DFT results

Q: What does ωB97X-D3(BJ) give for the gas-phase abstraction Rh(Me-amd)(CO)2 + F → Rh(CH3NC(CH3)NCH2)(CO)2 + HF (Me-amd: N,N'-dimethylacetamidinate)?
A: The Hirshfeld partial charge on the Rh atom of the first product is 0.19 e, the d(F–H) of the new bond in the second product is 0.93 Å, the Mayer bond order of the new F-H bond in the second product is 0.97 and the charge on the fluorine centre in the second product by Hirshfeld partitioning is -0.22 e.